DFT results

## Ta₃Mn₂Pd (#123)
MACE-MPA-0 (machine-learned potential) results
elastic stiffness coefficient c44: 68.22 GPa
ν (Hill average): 0.342
isotropic aggregate VP: 4.691 km/s
polycrystalline transverse sound velocity: 2.298 km/s
Debye temperature from elastic constants: 310.1 K

## Rb2AgCoCl6 (P-3m1)
DFT-r2SCAN results
formation energy: -1.4 eV/atom